| Compound | System | Theory | Remark | Result |
|---|---|---|---|---|
| clean (100)-oriented TiN surface | surface Ti atom (bonded to 5 N, and to Cl of the adsorbate; 0.1 Å below the adsorbate-free surface's top heavy atom; one of 2 alike) beside the adsorbed product of the step BCl3 → BCl2* + Cl*, adsorption density 0.86 nm⁻² | RPBE ΔSCF on r2SCAN+rVV10 geometries | its lab check passed, but had no case like this; the product may have lower forms | core-level Ti 2p3/2 binding-energy shift (relative to the substrate's own line) 0.05 eV |
| pristine (001) facet of C54-type TiSi2 | surface Ti atom (bonded to H and 8 Si, and to Se of the adsorbate; level with the adsorbate-free surface's top heavy atom) beside reacted H2Se (split into HSe (on Si and Ti) and H (on Si and Ti)), adsorption density 0.64 nm⁻² | r2SCAN ΔSCF on r2SCAN+rVV10 geometries | its lab check passed, but had no case like this; the thin slab distorts; the surface is metastable, as it has a lower form; other products may be lower | core-level Ti 2p3/2 binding-energy shift (relative to the substrate's own line) 0.63 eV; initial-state part of the Ti 2p3/2 shift (relative to the substrate's own line) 0.98 eV; final-state (screening) part of the Ti 2p3/2 shift (relative to the substrate's own line) -0.35 eV |